DFT results

formation of (CH3)3CNH* and H* from (CH3)3CNH2* on the Mo(110) slab with Cp preadsorbed at a surface density of 2.3 nm⁻², simulation cell of 1.75 nm² in the surface plane; RPBE//rev-vdW-DF2 (remark: the clean surface's cell may differ in width); energy of the transition state less that on the clean surface, both relative to the gas: 0.85 eV